Q: What does r2SCAN+rVV10 give for AuCaSb [R3m]?
A: The imaginary part of the dielectric constant due to interband transitions at 3 eV is 14 and the imaginary part of the dielectric constant due to interband transitions at 5 eV is 6.9.

Q: What does r²SCAN give for Sn₃Zr₅ [P6₃/mcm]?
A: The imaginary part of the dielectric constant due to interband transitions at 0.5 eV is 43, the imaginary part of the dielectric constant due to interband transitions at 0.75 eV is 33, the imaginary part of the dielectric constant due to interband transitions at 1 eV is 22, the imaginary part of the dielectric constant due to interband transitions at 1.25 eV is 23, the imaginary part of the dielectric constant due to interband transitions at 1.5 eV is 24 and the imaginary part of the dielectric constant due to interband transitions at 2 eV is 21.

Task: estimate the r²SCAN result for NiCa₂P [Amm2].
Answer: imaginary part of the dielectric constant due to interband transitions at 3 eV 5.6 and imaginary part of the dielectric constant due to interband transitions at 5 eV 5.6

Q: What does r²SCAN give for ZnRh₅Sc₆ [Immm]?
A: The imaginary part of the dielectric constant due to interband transitions at 3 eV is 7.8 and the imaginary part of the dielectric constant due to interband transitions at 5 eV is 12.

Task: estimate the r2SCAN+rVV10 result for CaSr₃Sb₂ [Immm].
Answer: imaginary part of the dielectric constant due to interband transitions at 0.5 eV 3.8, imaginary part of the dielectric constant due to interband transitions at 0.75 eV 3.2, imaginary part of the dielectric constant due to interband transitions at 1 eV 3.2, imaginary part of the dielectric constant due to interband transitions at 1.25 eV 4.1, imaginary part of the dielectric constant due to interband transitions at 1.5 eV 4.8 and imaginary part of the dielectric constant due to interband transitions at 2 eV 3.5

Task: estimate the r²SCAN result for Ca2Ir5B4 [Fmmm].
Answer: imaginary part of the dielectric constant due to interband transitions at 3 eV 12 and imaginary part of the dielectric constant due to interband transitions at 5 eV 7.8

Task: estimate the r²SCAN result for BaGaSn3 [I4mm].
Answer: imaginary part of the dielectric constant due to interband transitions at 0.5 eV 31, imaginary part of the dielectric constant due to interband transitions at 0.75 eV 13, imaginary part of the dielectric constant due to interband transitions at 1 eV 16, imaginary part of the dielectric constant due to interband transitions at 1.25 eV 21, imaginary part of the dielectric constant due to interband transitions at 1.5 eV 24 and imaginary part of the dielectric constant due to interband transitions at 2 eV 25

Task: estimate the r²SCAN result for PtNiCa₂P₂ [Pmc2₁].
Answer: imaginary part of the dielectric constant due to interband transitions at 3 eV 9.0 and imaginary part of the dielectric constant due to interband transitions at 5 eV 6.5

Q: What does r²SCAN give for PbAgRb₂F₆ [Fm3̄m]?
A: The imaginary part of the dielectric constant due to interband transitions at 0.5 eV is 0.02, the imaginary part of the dielectric constant due to interband transitions at 0.75 eV is 1.6, the imaginary part of the dielectric constant due to interband transitions at 1 eV is 8.8, the imaginary part of the dielectric constant due to interband transitions at 1.25 eV is 5.7, the imaginary part of the dielectric constant due to interband transitions at 1.5 eV is 0.04 and the imaginary part of the dielectric constant due to interband transitions at 2 eV is 0.06.

Task: estimate the r²SCAN result for Y6FeAl2 [P-62m].
Answer: imaginary part of the dielectric constant due to interband transitions at 0.5 eV 42, imaginary part of the dielectric constant due to interband transitions at 0.75 eV 43, imaginary part of the dielectric constant due to interband transitions at 1 eV 36, imaginary part of the dielectric constant due to interband transitions at 1.25 eV 22, imaginary part of the dielectric constant due to interband transitions at 1.5 eV 20 and imaginary part of the dielectric constant due to interband transitions at 2 eV 12

Q: What does r²SCAN give for SnTiY [P4/nmm]?
A: The imaginary part of the dielectric constant due to interband transitions at 0.5 eV is 16, the imaginary part of the dielectric constant due to interband transitions at 0.75 eV is 16, the imaginary part of the dielectric constant due to interband transitions at 1 eV is 20, the imaginary part of the dielectric constant due to interband transitions at 1.25 eV is 23, the imaginary part of the dielectric constant due to interband transitions at 1.5 eV is 17 and the imaginary part of the dielectric constant due to interband transitions at 2 eV is 17.

Q: What does r²SCAN give for TiZr₂ [Pnma]?
A: The imaginary part of the dielectric constant due to interband transitions at 3 eV is 16 and the imaginary part of the dielectric constant due to interband transitions at 5 eV is 7.5.

Q: What does r2SCAN+rVV10 give for Tl₃Se₂S [Immm]?
A: The imaginary part of the dielectric constant due to interband transitions at 3 eV is 6.3 and the imaginary part of the dielectric constant due to interband transitions at 5 eV is 5.7.

Task: estimate the r2SCAN+rVV10 result for YCaTe₂ [R3̄m].
Answer: imaginary part of the dielectric constant due to interband transitions at 0.5 eV 0.06, imaginary part of the dielectric constant due to interband transitions at 0.75 eV 0.14, imaginary part of the dielectric constant due to interband transitions at 1 eV 8.3, imaginary part of the dielectric constant due to interband transitions at 1.25 eV 2.8, imaginary part of the dielectric constant due to interband transitions at 1.5 eV 1.7 and imaginary part of the dielectric constant due to interband transitions at 2 eV 1.6

Q: What does r²SCAN give for GaV₂Ta [P4/mmm]?
A: The imaginary part of the dielectric constant due to interband transitions at 0.5 eV is 24, the imaginary part of the dielectric constant due to interband transitions at 0.75 eV is 23, the imaginary part of the dielectric constant due to interband transitions at 1 eV is 29, the imaginary part of the dielectric constant due to interband transitions at 1.25 eV is 34, the imaginary part of the dielectric constant due to interband transitions at 1.5 eV is 36 and the imaginary part of the dielectric constant due to interband transitions at 2 eV is 29.

Q: What does r2SCAN+rVV10 give for Pt₃MgO₈ [R3̄m]?
A: The imaginary part of the dielectric constant due to interband transitions at 3 eV is 2.6 and the imaginary part of the dielectric constant due to interband transitions at 5 eV is 10.

Q: What does r²SCAN give for BiInPd₆ [P4/mmm]?
A: The imaginary part of the dielectric constant due to interband transitions at 0.5 eV is 41, the imaginary part of the dielectric constant due to interband transitions at 0.75 eV is 41, the imaginary part of the dielectric constant due to interband transitions at 1 eV is 52, the imaginary part of the dielectric constant due to interband transitions at 1.25 eV is 56, the imaginary part of the dielectric constant due to interband transitions at 1.5 eV is 43 and the imaginary part of the dielectric constant due to interband transitions at 2 eV is 36.

Q: What does r²SCAN give for Pt₂IrTi [P4/mmm]?
A: The imaginary part of the dielectric constant due to interband transitions at 3 eV is 34 and the imaginary part of the dielectric constant due to interband transitions at 5 eV is 7.2.

Task: estimate the r²SCAN result for Nb₅TiC₄ [C2/m].
Answer: imaginary part of the dielectric constant due to interband transitions at 0.5 eV 48, imaginary part of the dielectric constant due to interband transitions at 0.75 eV 35, imaginary part of the dielectric constant due to interband transitions at 1 eV 28, imaginary part of the dielectric constant due to interband transitions at 1.25 eV 30, imaginary part of the dielectric constant due to interband transitions at 1.5 eV 27 and imaginary part of the dielectric constant due to interband transitions at 2 eV 21

Q: What does r²SCAN give for Ga₄Sr₅ [C2/m]?
A: The imaginary part of the dielectric constant due to interband transitions at 3 eV is 7.6 and the imaginary part of the dielectric constant due to interband transitions at 5 eV is 4.7.

Task: estimate the r²SCAN result for Sc6CuAg5 [Immm].
Answer: imaginary part of the dielectric constant due to interband transitions at 0.5 eV 71, imaginary part of the dielectric constant due to interband transitions at 0.75 eV 19, imaginary part of the dielectric constant due to interband transitions at 1 eV 7.8, imaginary part of the dielectric constant due to interband transitions at 1.25 eV 7.9, imaginary part of the dielectric constant due to interband transitions at 1.5 eV 7.0 and imaginary part of the dielectric constant due to interband transitions at 2 eV 6.1

Q: What does r²SCAN give for La2Pt6P3 [I41/amd]?
A: The imaginary part of the dielectric constant due to interband transitions at 3 eV is 14 and the imaginary part of the dielectric constant due to interband transitions at 5 eV is 8.3.

Task: estimate the r²SCAN result for PdNb₈ [I4/mmm].
Answer: imaginary part of the dielectric constant due to interband transitions at 3 eV 17 and imaginary part of the dielectric constant due to interband transitions at 5 eV 15

Q: What does r²SCAN give for TaPdPt3 [C2/c]?
A: The imaginary part of the dielectric constant due to interband transitions at 3 eV is 25 and the imaginary part of the dielectric constant due to interband transitions at 5 eV is 9.4.

Q: What does r²SCAN give for OsTbB₄ [Pbam]?
A: The imaginary part of the dielectric constant due to interband transitions at 0.5 eV is 34, the imaginary part of the dielectric constant due to interband transitions at 0.75 eV is 22, the imaginary part of the dielectric constant due to interband transitions at 1 eV is 18, the imaginary part of the dielectric constant due to interband transitions at 1.25 eV is 17, the imaginary part of the dielectric constant due to interband transitions at 1.5 eV is 14 and the imaginary part of the dielectric constant due to interband transitions at 2 eV is 12.

Q: What does r²SCAN give for Sn₃Au₄CuSr₂ [P4̄m2]?
A: The imaginary part of the dielectric constant due to interband transitions at 0.5 eV is 72, the imaginary part of the dielectric constant due to interband transitions at 0.75 eV is 30, the imaginary part of the dielectric constant due to interband transitions at 1 eV is 18, the imaginary part of the dielectric constant due to interband transitions at 1.25 eV is 15, the imaginary part of the dielectric constant due to interband transitions at 1.5 eV is 20 and the imaginary part of the dielectric constant due to interband transitions at 2 eV is 18.

Q: What does r²SCAN give for Al₃Cu₂Ca [Cmcm]?
A: The imaginary part of the dielectric constant due to interband transitions at 3 eV is 16 and the imaginary part of the dielectric constant due to interband transitions at 5 eV is 5.1.

Q: What does r²SCAN give for In5Ga3 [Cmmm]?
A: The imaginary part of the dielectric constant due to interband transitions at 3 eV is 4.6 and the imaginary part of the dielectric constant due to interband transitions at 5 eV is 0.90.

Q: What does r²SCAN give for Sn₄Ga [C2/m]?
A: The imaginary part of the dielectric constant due to interband transitions at 3 eV is 7.6 and the imaginary part of the dielectric constant due to interband transitions at 5 eV is 1.9.

Task: estimate the r²SCAN result for Al₅Ni₂La₄ [P2/m].
Answer: imaginary part of the dielectric constant due to interband transitions at 0.5 eV 94, imaginary part of the dielectric constant due to interband transitions at 0.75 eV 59, imaginary part of the dielectric constant due to interband transitions at 1 eV 40, imaginary part of the dielectric constant due to interband transitions at 1.25 eV 29, imaginary part of the dielectric constant due to interband transitions at 1.5 eV 24 and imaginary part of the dielectric constant due to interband transitions at 2 eV 18

Task: estimate the r²SCAN result for InRh₂Ba [P6₃/mmc].
Answer: imaginary part of the dielectric constant due to interband transitions at 3 eV 15 and imaginary part of the dielectric constant due to interband transitions at 5 eV 2.9

Task: estimate the r²SCAN result for Rh2ZnSn [Fm-3m].
Answer: imaginary part of the dielectric constant due to interband transitions at 3 eV 11 and imaginary part of the dielectric constant due to interband transitions at 5 eV 5.9